Computed values

At the r²SCAN+rVV10 with HSE06 band edges level, an orthorhombic CoB (001) contact on perovskite GdGaO3 (110) (remark: this method failed a lab check: a barrier's change between two metals on one substrate; 4f levels left out) shows an electron Schottky barrier of 2.92 eV and a hole Schottky barrier of 2.90 eV.

At the r²SCAN with HSE06 band edges level, a CoSi2/Si (001) Schottky contact shows an electron Schottky barrier of 0.611 eV and a hole Schottky barrier of 0.508 eV. Experimentally, CoSi2 on Si has a Schottky barrier for electrons of 0.64 eV (film, (111) face, n-type, epitaxial single-crystal CoSi2, I-V) and a Schottky barrier for holes of 0.45 eV (p-type Si).

At the r²SCAN+rVV10 with HSE06 band edges level, Fm-3m Au(100) on Fm-3m RbF(100) (remark: this method failed a lab check: a barrier's change between two metals on one substrate) shows an electron Schottky barrier of 4.07 eV and a hole Schottky barrier of 3.67 eV.

According to r²SCAN+rVV10 with HSE06 band edges, a body-centered tetragonal In (101) contact on β-PbF2 (110) (remark: this method failed a lab check: a barrier's change between two metals on one substrate) has an electron Schottky barrier of 1.52 eV and a hole Schottky barrier of 3.91 eV.

At the r²SCAN with HSE06 band edges level, Pt2Si on Ge(001) shows an electron Schottky barrier of 0.682 eV and a hole Schottky barrier of -0.0290 eV.

At the r²SCAN+rVV10 with HSE06 band edges level, a hexagonal Ru (0001) contact on orthorhombic LaCrO3 (110) (remark: this method failed a lab check: a barrier's change between two metals on one substrate) shows an electron Schottky barrier of 2.66 eV and a hole Schottky barrier of 1.75 eV.

At the r²SCAN+rVV10 with HSE06 band edges level, a cubic Co2MnSi (110) contact on rhombohedral B6As (01-12) (remark: this method failed a lab check: a barrier's change between two metals on one substrate) shows an electron Schottky barrier of 1.33 eV and a hole Schottky barrier of 2.06 eV.

At the r²SCAN+rVV10 with HSE06 band edges level, Fm-3m TiN(100) on Pmc21 AlGaN2(010) [wurtzite (10-10)], fit 2 (remark: this method failed a lab check: a barrier's change between two metals on one substrate) shows an electron Schottky barrier of 1.92 eV and a hole Schottky barrier of 2.47 eV.

At the r²SCAN with HSE06 band edges level, a W/BeTe (110) Schottky contact (remark: this method failed a lab check: a barrier's change between two contacts on one III–V crystal; this method failed a lab check: a barrier's change between two nitrides or other such compounds on Si or Ge) shows an electron Schottky barrier of 1.41 eV and a hole Schottky barrier of 0.999 eV.

According to r²SCAN+rVV10 with HSE06 band edges, Fm-3m NdSb(100) on Fm-3m CdO(100), fit 2 (remark: this method failed a lab check: a barrier's change between two metals on one substrate; 4f levels left out) has an electron Schottky barrier of -1.14 eV and a hole Schottky barrier of 2.02 eV.

At the r²SCAN+rVV10 with HSE06 band edges level, Ce (001) on a BaO-terminated BaZrO3 (001) substrate shows an electron Schottky barrier of 0.409 eV.

According to r²SCAN+rVV10 with HSE06 band edges, a D03 LaMg3 (110) contact on orthorhombic YF3 (010) (remark: this method failed a lab check: a barrier's change between two metals on one substrate) has an electron Schottky barrier of 2.59 eV and a hole Schottky barrier of 7.72 eV.

According to r²SCAN+rVV10 with HSE06 band edges, a cubic SrHg (110) contact on fluorite CaF2 (110) (remark: this method failed a lab check: a barrier's change between two metals on one substrate) has an electron Schottky barrier of 1.93 eV and a hole Schottky barrier of 7.56 eV.

According to r²SCAN+rVV10 with HSE06 band edges, a fcc Ag (100) contact on monoclinic ZrO2 (110) (remark: this method failed a lab check: a barrier's change between two metals on one substrate) has an electron Schottky barrier of 1.82 eV and a hole Schottky barrier of 3.38 eV.

At the r²SCAN+rVV10 with HSE06 band edges level, a fcc Rh (111) contact on rhombohedral Al2O3 (0001) (remark: this method failed a lab check: a barrier's change between two metals on one substrate) shows an electron Schottky barrier of 4.39 eV and a hole Schottky barrier of 3.81 eV.

At the r²SCAN+rVV10 with HSE06 band edges level, P63/mmc Lu(10-10) on Fm-3m CaO(100) (remark: this method failed a lab check: a barrier's change between two metals on one substrate) shows an electron Schottky barrier of 0.887 eV and a hole Schottky barrier of 4.42 eV.